{"formula": "GaSc3O6", "sg": "R-3", "case": "substitutional Sn on the Ga site (site 1 of 2), 1 in 4", "xc": "PBEsol", "substitution energy E_sub [eV]": 3.37}
{"formula": "CoSc7Cl12", "sg": "R-3", "case": "substitutional Ti on the Sc site (next to 5 Cl and 1 Co), 1 in 14", "xc": "vdW-DF2", "remark": "doubtful: it includes the strain energy of another functional's geometry", "substitution energy E_sub [eV]": 1.23}
{"formula": "PtTe", "sg": "P63/mmc", "case": "substitutional Sb on the Pt site, 1 in 16", "xc": "MACE-MPA-0 (machine-learned potential)", "substitution energy E_sub [eV]": 1.14}
{"formula": "antifluorite Mg2Ge", "sg": "Fm-3m", "case": "Cl substituting for Ge, 1 in 16", "xc": "PBEsol", "substitution energy E_sub [eV]": 0.35}
{"formula": "Zn2Pd2Ca", "sg": "P4/mbm", "case": "substitutional In on the Pd site, 1 in 12", "xc": "HSE06", "remark": "doubtful", "substitution energy E_sub [eV]": 1.69}
{"formula": "Cd4MgS3Se2", "sg": "Cm", "case": "substitutional Mn on the Cd site (next to 4 Se), 1 in 12", "xc": "HSE06", "remark": "doubtful: it includes the strain energy of another functional's geometry", "substitution energy E_sub [eV]": -0.63}
{"formula": "Al2CuSr", "sg": "R-3m", "case": "substitutional Ca on the Sr site, 1 in 8", "xc": "PBEsol", "substitution energy E_sub [eV]": 0.02}
{"formula": "Sr2PbO4-type cadmium orthostannate", "case": "substitutional As on the Cd site, 1 in 8", "xc": "HSE06", "remark": "doubtful: it includes the strain energy of another functional's geometry", "substitution energy E_sub [eV]": 1.92}